First-principles data

Formula; Symmetry; System; Theory; Remark; Result
ScCu6Si2; P4/mmm; Lu substituting for Sc, 1 in 4; PET-OMat-S (machine-learned potential); -; substitution energy E_sub -0.2 eV
B4PAsSb2; I-42m; neutral Sb-on-P antisite, 40-atom cell; HSE06; -; "calculated largest gap near E_F 1.327 eV; calculated E_gap (HOMO-LUMO) 1.327 eV"
tetragonal Pt5PbSi; P4/mmm, tetragonal; -; LDA; -; density of states within about 0.4 eV of the Fermi energy 0.236 states/eV per atom
Ni3Sn-type Ti3In; -; -; LAK; doubtful: the average over energy may be far from the value at the Fermi level itself, and can even change the other way; density of states within about 0.4 eV of the Fermi energy 1.044 states/eV per atom
(001)-oriented orthorhombic V11Pt surface; Immm, orthorhombic; 6.2 Å film; HSEsol; -; vacuum work function 4.9 eV
TaNb2Mo13; P4/mmm; -; r²SCAN; -; bulk modulus 257 GPa
orthorhombic PtNi6AgAl8; Cmmm, orthorhombic; neutral missing nickel atom (site 1 of 3), 32-atom cell, from the pure elements; PBEsol; -; E_f 1.1 eV
(11-20)-oriented hexagonal RbY2TlS4 surface; P-6m2, hexagonal; 8.0 Å film; HSE06; -; calculated bandgap 3.2 eV
hexagonal niobium(IV) selenide (NbSe2); P63/mmc, hexagonal; copper substituting for niobium (site 2 of 2), 1 in 12; mBEEF; -; density of states within about 0.4 eV of the Fermi energy 0.628 states/eV per atom
NaCN4H3O; Pmma; sheet, 1 layer; HSE06+D3; -; cleavage energy E_cl 0.9 J m-2
cubic TaIrCu4; F-43m, cubic; lithium substituting for copper, 1 in 16; PBEsol; -; substitution energy E_sub -0.1 eV
(100)-oriented orthorhombic AuAl surface; Pnma, orthorhombic; 15.5 Å film; r2SCAN+SOC; -; surface energy per unit area 1.2 J m-2